Simulation summary

gas-phase reaction Ga(allyl)Me2 → GaMe2 + allyl by a collision-limit estimate on CCSD(T)//PBE0-D3(BJ) (remark: not checked against measurements; the program warned about an electronic state) -> upper-bound log10 k(p→∞) at 200 °C, with k in s⁻¹ -10.2, upper-bound log10 k(p→∞) at 300 °C, with k in s⁻¹ -5.2, upper-bound log10 k(p→∞) at 400 °C, with k in s⁻¹ -1.7